Crystal  Space group  System  Theory  Remark  Result
ordered Ba0.5Sr0.5ScSe3  Cm, no. 8  -  optB88-vdW  -  energy of formation -1.70 eV per atom
MgMn2Hg2Te5  Imm2  -  r2SCAN  not the ground state  lowest optical phonon at the zone centre (negative if imaginary) 20.74 cm⁻¹
MgZrRuAu intermetallic  P4mm, no. 99  -  PET-OMat-S (machine-learned potential)  -  elastic constant C44 51.21 GPa; Poisson's ratio (Hill average) 0.328; longitudinal speed of sound in a polycrystal 4.242 km/s; transverse speed of sound in a polycrystal 2.144 km/s; elastic Debye temperature 273.9 K
AuAg2Zn intermetallic  I-4m2, no. 119  -  LAK  -  energy of formation -0.06 eV per atom
ScInS2 (scandium indium sulfide)  R-3m, no. 166  -  HSE06  -  mean electron mass 0.66 electron masses
LaAuSe2 (lanthanum gold selenide)  C2/m, no. 12  -  r2SCAN+D3(BJ)  without LO-TO splitting  top optical phonon 235 cm⁻¹
Na2Pb2S3 (sodium lead sulfide)  C2/m, no. 12  -0.75% [001] uniaxial strain  r2SCAN  -  longest distance from S to its first shell of neighbours 3.047 Å; mean transverse strain 0.180 %
InAl3N4  P3m1  at 4 GPa  r2SCAN  without LO-TO splitting  top optical phonon 855 cm⁻¹
V2Pd intermetallic  P4/nmm, no. 129  -  PBEsol  -  density of states within about 0.2 eV of the Fermi level 0.872 states/eV per atom; shear modulus (Hill average) 53.64 GPa; Young's modulus (Hill average) 147.8 GPa; elastic constant C11 270.3 GPa; elastic constant C12 162.4 GPa; elastic constant C13 172.7 GPa
Li2NaTaS4  P-42m  +4.5% biaxial strain in the (001) plane, other dimensions held  PBEsol  without LO-TO splitting  top optical phonon 434 cm⁻¹
SiGe3N4  Pm  -  r2SCAN  -  mean electronic relative permittivity 5.617; long-wavelength refractive index (mean over directions) 2.370
L21 HfPd2Sn  -  +1.6% (001) biaxial strain  r2SCAN  -  density 12.01 g/cm³; mean distance to the nearest neighbour 2.841 Å; shortest distance from Hf to its first shell of neighbours 2.841 Å; longest distance from Hf to its first shell of neighbours 2.841 Å; strain normal to the (001) plane -3.201 %
GdFe2Si2 (gadolinium iron silicide)  I4/mmm, no. 139  -  PBEsol  without LO-TO splitting  top optical phonon 431 cm⁻¹
BaCa  P63/mmc  -  r2SCAN+SOC  -  calculated band gap 0.00 eV
BaCuSn intermetallic  P63/mmc, no. 194  -  MS-PBEl  -  density of states within about 0.2 eV of the Fermi level 0.822 states/eV per atom
LaPdAg2 intermetallic  R3m, no. 160  using the LaPdCu2 cell parameters  r2SCAN+D3(BJ)-ATM  -  density of states within about 0.2 eV of the Fermi level 0.415 states/eV per atom; mean Fermi velocity 5.569 10⁵ m/s